Computed values

1. Zr3S (zirconium sulfide) (space group I-4, no. 82), (110) surface plane, 15.2 Å film: hybrid DFT (HSE06) vacuum work function 3.13 eV
2. Ta4WSe10 (tantalum tungsten selenide), Bi_Ta defect (site 4 of 4) in a sheet, 1 in 8: DFT (r2SCAN) vacuum work function 5.51 eV
3. BaPt4Si4 (barium platinum silicide) (space group I4/m, no. 87), (100) surface plane, 12.7 Å film: r2SCAN+SOC vacuum work function 4.23 eV
4. Hf3Ti2N5 (space group I4/mmm), (110) surface, 8.8 Å film: mBEEF vacuum work function 2.19 eV